First-principles data

crystal & space group & case & theory & cell volume per atom [Å^3/atom] \\
\hline
PbCd$_2$SeTe$_2$ & P3m1 & at 0.5 GPa & r²SCAN & 36 \\
Ti$_8$SiGeC$_4$S$_2$ & Imm2 & at 16 GPa & r²SCAN & 12 \\
Ti4Mo3 & C2/m & -1.5% biaxial strain in the (100) plane & SevenNet-l3i5 (machine-learned potential) & 16 \\
CuAuSn6 & R-3 & - & GGA-PBEsol & 24 \\